Calculations on PdPtCo<sub>2</sub>O<sub>4</sub> (space group C2/m) (biaxial ε<sub>∥</sub> = +2%, (010) plane) with SevenNet-l3i5 (machine-learned potential) yield a strain energy of 4.838 meV/atom and a ⟨σ<sub>∥</sub>⟩ (tension positive) of 0.865 GPa.
With AM05, we obtain for Mg2CdZnO4 (space group Pm) (+2.25% shear strain between [001] and [010]) a strain energy of 0.616 meV/atom and a shear stress τ of 0.668 GPa.
With SevenNet-l3i5 (machine-learned potential), we obtain for Al<sub>5</sub>As<sub>2</sub>Sb<sub>3</sub> (space group I-4m2) (biaxial ε<sub>∥</sub> = +1.5%, (001) plane) a strain energy of 2.536 meV/atom and a ⟨σ<sub>∥</sub>⟩ (tension positive) of 0.960 GPa.
With rigid-ion Morse (force field), we obtain for ZrO2 (space group Pca21) (+2.25% uniaxial strain along [001]) a strain energy of 7.646 meV/atom and a σ<sub>uniaxial</sub> (tensile > 0) of 9.561 GPa.
Calculations on O3-NaScO<sub>2</sub> (uniaxial [0001] strain of +2.4%) with PET-MAD-S 1.6+D3(BJ) (machine-learned potential) yield a strain energy of 3.564 meV/atom and a σ<sub>uniaxial</sub> (tensile > 0) of 4.083 GPa.
With DFT (PBE), we obtain for AgInPCl (space group P3m1) (biaxial ε<sub>∥</sub> = +3%, (10-10) plane) a strain energy of 9.816 meV/atom and a ⟨σ<sub>∥</sub>⟩ (tension positive) of 1.696 GPa.
With DFT (PBEsol), we obtain for Sr<sub>2</sub>HfTiO<sub>6</sub> (space group P4/mmm) (uniaxial [100] strain of -2%) a strain energy of 4.432 meV/atom and a σ<sub>uniaxial</sub> (tensile > 0) of -5.392 GPa.
With DFT (PBEsol), we obtain for SnSSe (space group R3m) (uniaxial [1-100] strain of +1.6%) a strain energy of 1.188 meV/atom and a σ<sub>uniaxial</sub> (tensile > 0) of 0.986 GPa.